Calculated properties

compound  space group  theory  elastic stiffness constant C13 [GPa]  elastic stiffness constant C33 [GPa]  elastic stiffness constant C44 [GPa]  maximum atom-resolved spin moment [μB]  VRH Poisson's ratio
VW3Se7Te  P3m1  r²SCAN+D3(BJ)  10.44  51.23  15.39  1.024  0.218